Computed values

Task: estimate the HSE06 on r2SCAN geometries result for a Zn atom (bonded to 4 O; 3.85 Å from the defect) at an O vacancy holding two H (charge 0; as two H on metals; the missing O was bonded to 3 In and 1 Zn; nearest metals Zn at 1.9 Å, In at 2.1 Å, In at 2.2 Å, In at 2.8 Å and In at 3.0 Å) in indium zinc oxide (amorphous, 1 In per 1 Zn) (remark: such values missed their lab check; a learned potential made the glass; the sign means little, as η is near 1).
Answer: quadrupole coupling C_Q of ⁶⁷Zn -18.0 MHz